Simulation summary

Calculations on the (110) CsCl-type HfRu surface (film 6.9 angstroms in thickness) with PET-OMAD-S (machine-learned potential) yield a surface formation energy of 2.39 J m⁻².
With PET-OMAD-S+D3(BJ) (machine-learned potential), we obtain for a (11-20) slab of lanthanum yttrium oxide (LaYO3) (space group P3m1, No. 156) (film 7.6 angstroms in thickness) a surface formation energy of 1.42 J m⁻².
Calculations on the (110) ordered In0.5Ga0.5 surface (space group Pm-3m, No. 221) (film 7.5 angstroms in thickness) with GGA-PBE (remark: doubtful: it includes the strain energy of another functional's geometry) yield a surface formation energy of 0.28 J m⁻².
Calculations on the (001) rocksalt VC surface (space group Fm-3m, No. 225) (film 6.2 angstroms in thickness) with revPBE (remark: doubtful: it includes the strain energy of another functional's geometry) yield a surface formation energy of 1.01 J m⁻². Experimentally, VC (Fm-3m) has a mean surface energy of 1.35 J/m².
Calculations on the (001) B1 ScN surface (film 13.5 angstroms in thickness) with PET-MAD-S 1.6 (machine-learned potential) yield a surface formation energy of 1.47 J m⁻².
With rSCAN, we obtain for the (111) Rh surface (film 10.9 angstroms in thickness) (remark: doubtful: it includes the strain energy of another functional's geometry) a surface formation energy of 2.21 J m⁻².
Calculations on the (010) ordered Ta0.5Nb0.5P surface (space group Pc, No. 7) (film 9.4 angstroms in thickness) with PET-OMat-S (machine-learned potential) yield a surface formation energy of 2.23 J m⁻².
Calculations on the (010) BiSb3SeTe5 surface (space group Cm, No. 8) (film 4.3 angstroms in thickness) with PET-OMat-S (machine-learned potential) yield a surface formation energy of 0.14 J m⁻².